First-principles data

Al2Mg6Sr (P4/mmm) (ε_biax = +1.5% in the (001) plane) was studied in LDA (remark: doubtful), where its density of states within about 0.2 eV of the Fermi level equals 0.392 states/eV per atom.

Cs2Rb2KCuSb2 (R-3m) (+2% biaxial strain in the (10-10) plane) was studied in MACE-MPA-0 (machine-learned potential), where its volume equals 43 Å³ per atom.

In7PAs4Sb2 (R3m) (ε_biax = +1.5% in the (10-10) plane) was studied in r2SCAN, where its strain normal to the (10-10) plane equals -1.155 %.

Cu2ZnGeTe4 (I-42m) was studied in vdW-DF-cx, where its theoretical band gap equals 0.0 eV.

ZnLi2GeS2Se2 (Fmm2) was studied in SevenNet-l3i5 (machine-learned potential), where its bulk modulus equals 38 GPa.

HgSbTe2 (Amm2) was studied in PET-MAD-S 1.6 (machine-learned potential), where its lowest optical phonon at the zone centre (negative if imaginary) equals -34.57 cm⁻¹.

InAg6Ni3Sb (Cm) (uniaxial [010] strain of +0.5%) was studied in r2SCAN, where its longest distance from Ni to its first shell of neighbours equals 3.011 Å.

Within PBEsol, Hg4CdMgP4 (C2/m) is found to have a volume of 21 Å³ per atom.